Simulation summary

Task: estimate the r2SCAN+rVV10 result for NH₂/NH-terminated a-Si₃N₄ with 5.2 HF/nm² adsorbed (rearranged structure) (A = 1.16 nm² per surface cell) (remark: a rebuilt layer, which a real surface needn't reach; from a provisional projection; one patch of a glass that a learned potential made; the starting surface has a lower form).
Answer: pre-modification ⟨ICOHP(N–Si)⟩ over unbroken backbonds of outward-displaced surface N coordinated by 1 added H -7.25 eV and ICOHP on the modified surface averaged over the intact backbonds to Si neighbors of a raised surface N bearing 1 added H -8.68 eV

Q: What does r2SCAN+rVV10 give for 16.4 Cl atoms nm⁻² on initially bare CoSi₂(111) ending in a Si-Co-Si trilayer (A = 1.10 nm² per surface cell) (remark: a rebuilt layer, which a real surface needn't reach; from a provisional projection; r2SCAN+rVV10's magnetism here may be an artefact)?
A: The initial mean ICOHP of intact Co–Si backbonds, surface Co later bonded to 1 added Cl is -1.98 eV and the final-state average ICOHP of the unbroken back bonds to Si of surface Co atoms having 1 added Cl neighbours is -1.99 eV.